First-principles data

compound; space group; system; functional; result
tetragonal Rh2Ir3; I4/mmm, #139; (105) facet, slab: large; RPBE; E_ads(S) from RPBE -2.043 eV
orthorhombic KSn3Te4; Cmmm, #65; (110) facet; r²SCAN+rVV10; surface energy γ 0.32 J/m2
rhombohedral ordered Mg0.25Cd0.75Te0.9375Se0.0625; R3m, #160; (10-11) facet; r2SCAN; surface energy γ 0.30 J/m2
triclinic Cu16Hg8AuSi7Te24S8; P1, #1; -; r²SCAN+rVV10; magnetic moment 0.00 μB/atom
monoclinic Cu2InSe3; Cc, #9; -; HSE06; calculated band gap 0.00 eV
cubic Pm2InTe; Fm-3m, #225; -; r2SCAN; "mass per unit volume 7.61 g/cm^3; energy relative to competing phases 393 meV/atom; D(E_F) 1.03 per eV per atom"
tetragonal Li4TiS4; I-42m, #121; -; r2SCAN; atomic volume 20.6 Å³ per atom
tetragonal Sm2Ru5Ga9; I4/mmm, #139; (101) facet; r2SCAN; WF 4.18 eV